crystal  space group  theory  result
HfRhScZr  No. 99  DFT (r2SCAN)  magnitude of the Hf quadrupole coupling constant 274 MHz; highest ν_NQR(Hf) 58.7 MHz; Zr-site Vzz 4.09 ×10²¹ V/m²; quadrupole asymmetry parameter for zirconium 0.00; magnitude of the Zr quadrupole coupling constant 17.4 MHz; highest ν_NQR(Zr) 5.22 MHz
BaLaSi4N7  P63mc  DFT (r2SCAN)  magnitude of the La quadrupole coupling constant 23.4 MHz; highest ν_NQR(La) 5.02 MHz
Ca2Ge3Mg6  No. 189  DFT (r2SCAN)  magnitude of the Ge quadrupole coupling constant 21.4 MHz; highest ν_NQR(Ge) 3.46 MHz
Mg8Ga2Ge  C2/m  DFT (r2SCAN)  magnitude of the Ge quadrupole coupling constant 20.9 MHz; highest ν_NQR(Ge) 3.29 MHz
O6Ta2V  No. 162  r2SCAN+U  magnitude of the V quadrupole coupling constant 0.471 MHz; highest ν_NQR(V) 0.101 MHz; O-site Vzz 2.26 ×10²¹ V/m²; quadrupole asymmetry parameter for oxygen 0.51; magnitude of the O quadrupole coupling constant 1.40 MHz; highest ν_NQR(O) 0.402 MHz
HLiNd2O3  No. 71  DFT (r2SCAN)  magnitude of the H quadrupole coupling constant 0.017 MHz; highest ν_NQR(H) 0.013 MHz
C11H11ClFeSi  No. 9  r2SCAN+rVV10  magnitude of the Cl quadrupole coupling constant 34.4 MHz; highest ν_NQR(Cl) 17.2 MHz
UNbB4  P6/mmm  DFT (r2SCAN)  magnitude of the B quadrupole coupling constant 0.133 MHz; highest ν_NQR(B) 0.067 MHz
RbAmS4  P4/nbm  r2SCAN+rVV10  magnitude of the S quadrupole coupling constant 40.9 MHz; highest ν_NQR(S) 20.6 MHz
SrLaPd2Sb2  P63/mmc  r2SCAN+rVV10  magnitude of the Pd quadrupole coupling constant 136 MHz; highest ν_NQR(Pd) 40.9 MHz; Sb-site Vzz -13.1 ×10²¹ V/m²; quadrupole asymmetry parameter for antimony 0.00; magnitude of the Sb quadrupole coupling constant 172 MHz; highest ν_NQR(Sb) 51.6 MHz
TaCoNiPt  Pmmm  DFT (r2SCAN)  magnitude of the Co quadrupole coupling constant 25.0 MHz; highest ν_NQR(Co) 5.35 MHz; Ni-site Vzz -2.33 ×10²¹ V/m²; quadrupole asymmetry parameter for nickel 0.90; magnitude of the Ni quadrupole coupling constant 9.12 MHz; highest ν_NQR(Ni) 5.14 MHz
BaGaPd2Sn  No. 129  DFT (r2SCAN)  magnitude of the Ga quadrupole coupling constant 14.0 MHz; highest ν_NQR(Ga) 7.00 MHz; Sn-site Vzz -13.3 ×10²¹ V/m²; quadrupole asymmetry parameter for tin 0.00
Ta2Co2GaSb  I-42d  DFT (r2SCAN)  magnitude of the Co quadrupole coupling constant 25.3 MHz; highest ν_NQR(Co) 4.91 MHz; Ga-site Vzz -1.64 ×10²¹ V/m²; quadrupole asymmetry parameter for gallium 0.00; magnitude of the Ga quadrupole coupling constant 6.77 MHz; highest ν_NQR(Ga) 3.38 MHz
CsCuNa2O2  No. 58  DFT (r2SCAN)  magnitude of the Na quadrupole coupling constant 7.61 MHz; highest ν_NQR(Na) 3.85 MHz; Cu-site Vzz -10.9 ×10²¹ V/m²; quadrupole asymmetry parameter for copper 0.10; magnitude of the Cu quadrupole coupling constant 57.8 MHz; highest ν_NQR(Cu) 28.9 MHz
B2Co5GaZn2  No. 127  DFT (r2SCAN)  magnitude of the Ga quadrupole coupling constant 9.33 MHz; highest ν_NQR(Ga) 4.66 MHz; B-site Vzz 0.43 ×10²¹ V/m²; quadrupole asymmetry parameter for boron 0.50; magnitude of the B quadrupole coupling constant 0.423 MHz; highest ν_NQR(B) 0.220 MHz
Co2HfZr8  No. 2  DFT (r2SCAN)  magnitude of the Co quadrupole coupling constant 47.8 MHz; highest ν_NQR(Co) 9.18 MHz